According to r2SCAN-D4/SMD//B3LYP-D4, the aqueous cleavage of the Si-N bond of SiH3-NHSiH3 (a cluster model of hydrogen-rich nitride or polysilazane) by HF2⁻ (3 further explicit waters, etchant at 1 mol/L, associative path) (remark: this method missed its lab check; ωB97M-V's Si-N barriers are far below those from measured etch rates) has a Gibbs energy barrier at 25 °C (largest rise from the reactants or any minimum reached first) of 38.8 kJ/mol and a log10 of the Eyring rate per bond in s⁻¹ (25 °C, 1 mol/L of etchant) of 6.0.

According to LC-ωPBE-D3(BJ)/SMD//B3LYP-D4, the aqueous HF/acetic acid etch step that breaks the Si-O bond of the SiO$_{2}$ model cluster Si(OH)$_{3}$-OSiH$_{3}$ (3 additional explicit water molecules, 1 M preassociated etchant, associative pathway) (remark: this method missed its lab check) has a Gibbs energy of the reactant complex relative to the separated reactants (25 °C) of 18.9 kJ/mol, a Gibbs energy of the first transition state relative to the separated reactants (Si-F forms, 25 °C) of 49.0 kJ/mol, a Gibbs energy of the first intermediate relative to the separated reactants (adduct, 25 °C) of 37.5 kJ/mol, a Gibbs energy of the third transition state relative to the separated reactants (2 H transfers, 25 °C) of 44.9 kJ/mol, a Gibbs energy of the third intermediate relative to the separated reactants (adduct, 25 °C) of 41.7 kJ/mol and a Gibbs energy of the product complex relative to the separated reactants (25 °C) of 10.3 kJ/mol.